Within r2SCAN, CrAg$_{6}$F$_{12}$ [R-3, #148] is found to have a mean phonon frequency (Ag) of 107 cm-1, a mean phonon frequency (Cr) of 344 cm-1 and a mean phonon frequency (F) of 235 cm-1.
Bi$_{2}$TmO$_{4}$Br [P4/mmm, #123] was studied in r2SCAN, where its mean phonon frequency (Tm) equals 123 cm-1, its mean phonon frequency (Bi) equals 116 cm-1, its mean phonon frequency (O) equals 398 cm-1 and its mean phonon frequency (Br) equals 86 cm-1.
Within r2SCAN, Ba2Cu3O4F2 [I4/mmm] is found to have a mean phonon frequency (Ba) of 95 cm-1, a mean phonon frequency (Cu) of 221 cm-1, a mean phonon frequency (O) of 383 cm-1 and a mean phonon frequency (F) of 161 cm-1.
minrecordite CaZnC$_{2}$O$_{6}$ was studied in r2SCAN, where its mean phonon frequency (Ca) equals 211 cm-1, its mean phonon frequency (Zn) equals 165 cm-1, its mean phonon frequency (C) equals 1013 cm-1 and its mean phonon frequency (O) equals 517 cm-1.
Within r2SCAN, BiSrF$_{7}$ [P2$_{1}$/m, #11] is found to have a mean phonon frequency (Sr) of 123 cm-1, a mean phonon frequency (Bi) of 167 cm-1 and a mean phonon frequency (F) of 292 cm-1.
Within r2SCAN, PtLi$_{8}$O$_{6}$ [R-3, #148] is found to have a mean phonon frequency (Li) of 449 cm-1, a mean phonon frequency (Pt) of 190 cm-1 and a mean phonon frequency (O) of 422 cm-1.
Within r2SCAN, VTi$_{5}$C$_{6}$ [C2/m, #12] is found to have a mean phonon frequency (Ti) of 308 cm-1, a mean phonon frequency (V) of 244 cm-1 and a mean phonon frequency (C) of 595 cm-1.
Within r2SCAN+rVV10, AgC2N2H4S [P-1] is found to have a mean phonon frequency (Ag) of 77 cm-1, a mean phonon frequency (C) of 780 cm-1, a mean phonon frequency (N) of 593 cm-1, a mean phonon frequency (H) of 1738 cm-1 and a mean phonon frequency (S) of 227 cm-1.
Within r2SCAN+rVV10, wurtz-stannite SnCdAg$_{2}$S$_{4}$ is found to have a mean phonon frequency (Ag) of 69 cm-1, a mean phonon frequency (Cd) of 94 cm-1, a mean phonon frequency (Sn) of 143 cm-1 and a mean phonon frequency (S) of 248 cm-1.
Within r2SCAN, SrCaGa4O8 [Imm2] is found to have a mean phonon frequency (Sr) of 99 cm-1, a mean phonon frequency (Ca) of 216 cm-1, a mean phonon frequency (Ga) of 255 cm-1 and a mean phonon frequency (O) of 446 cm-1.
delafossite AlAgO$_{2}$ [R-3m, #166] was studied in r2SCAN, where its mean phonon frequency (Ag) equals 139 cm-1, its mean phonon frequency (Al) equals 416 cm-1 and its mean phonon frequency (O) equals 504 cm-1.
Within r2SCAN+U, VO$_{2}$(A) [P4/ncc, #130] is found to have a mean phonon frequency (V) of 334 cm-1 and a mean phonon frequency (O) of 444 cm-1.